compound	case	functional	remark	optical bandgap increase with EF raised rigidly in the undoped host bands to give the same electron count [eV]	optical mass for the same number of electrons added to the frozen bands of the undoped host [m_0]	unscreened plasmon energy of the undoped host at matched electron density in the rigid-band approximation (RBA) [eV]
Zn2SnO4 (P4122) with 6.25% Ti substitution for Zn (1.5×10²¹ cm⁻³)	neutral dopants periodically arranged on sites of symmetry 2 with 6-fold oxygen coordination, undoped lattice constants from r2SCAN, SOC omitted	r²SCAN	the same calculation in HSE06 missed its lab check	1.375	0.471	2.13